Compound  System  Theory  Distance from the F atom to its nearest neighbour, La (charge +1) [Å]  Displacement of the F atom from the lattice site (charge +1) [Å]  Distance from the F atom to its nearest neighbour, La (charge 0) [Å]  Displacement of the F atom from the lattice site (charge 0) [Å]
A-La2O3  fluorine substitutional on oxygen, 1a site, nearest neighbours 6 La + 6 O, d_avg = 2.94 Å  DD-RSH-CAM  2.82  0.00  2.80  0.01